Simulation summary

InGaZnO4 (amorphous, quench rate = 270 K/ps), Ga atom (bonded to 5 O at 1.86 to 2.11 Å), non-defective cell, melt-quench realization 5 | HSE06 on r2SCAN geometries (remark: such values missed their lab check; a learned potential made the glass) | ⁷¹Ga quadrupole coupling C_Q (eQV_zz/h): 25.5 MHz